Calculated properties

When C₂H₁₄F₂Fe₂N₂O₁₀S₂ (space group #2) is calculated with r²SCAN+U+rVV10 and HSE06, the strongest IR peak position is 3137 cm⁻¹, the integrated intensity of the strongest infrared absorption band is 2612 km/mol, the total infrared absorption intensity is 20468 km/mol and the frequency of the highest polar LO mode is 3634 cm⁻¹.